Formula; System; Theory; Remark; lg(r_net / s⁻¹) per site, competing pathways excluded, T = 150 °C; lg(r_net / s⁻¹) per site, competing pathways excluded, T = 250 °C; lg(r_net / s⁻¹) per site, competing pathways excluded, T = 350 °C
amorphous HfO₂ surface with 6.7 F atoms per nm²; "reaction HfCl4 → HfCl3* + Cl* at a full inhibitor layer of aniline (bound by aniline → aniline*; 3.3 per nm²), less one molecule per cell,, A = 1.19 nm², P = 10 Pa"; transition-state theory on r2SCAN+rVV10; "not checked against measurements; a lower path may exist; from a constrained structure, not a true saddle; in the adsorbed product the ligand only bridges to the surface; one patch of a glass that a learned potential made; the product can fall back, so it assumes a further step that takes 1 s; the rate leaves out the wait in a deeper state, so may be far too fast; the slab has a lower form; the top may be a constrained point on the way into the layer; the top of the way in, as none of the reaction's own was located; with estimated vibrations"; 4.0; 3.5; 0.9